* CuSO4 in P21/m, no. 11: HSE06+D3(BJ) (remark: not the ground state) total magnetic moment per atom 0.17 μB per atom